Simulation summary

Calculations on ZnIn2S4 (Fd-3m, cubic) (+1.6% [111] uniaxial strain, lateral dimensions fixed) with PET-OMAD-S (machine-learned potential) yield a strain-induced change in total energy of 2.199 meV/atom and an axial stress under uniaxial loading (tensile positive) of 2.068 GPa.
Calculations on FeCoO2 (P4/mmm, tetragonal) ((001) plane strained biaxially by -0.75%) with PET-OMat-S (machine-learned potential) (remark: not the ground state) yield a strain-induced change in total energy of 0.535 meV/atom and an average in-plane stress (σ_xx + σ_yy)/2 (tensile > 0) of -1.141 GPa.
Calculations on rutile TiO2 (P4_2/mnm, tetragonal) ((100) plane strained biaxially by +1.5%) with optB86b-vdW yield a strain-induced change in total energy of 4.339 meV/atom and an average in-plane stress (σ_xx + σ_yy)/2 (tensile > 0) of 4.691 GPa.
With Tersoff (force field), we obtain for SiGe (Pm, monoclinic) ((001) plane strained biaxially by -1%) a strain-induced change in total energy of 2.738 meV/atom and an average in-plane stress (σ_xx + σ_yy)/2 (tensile > 0) of -2.075 GPa.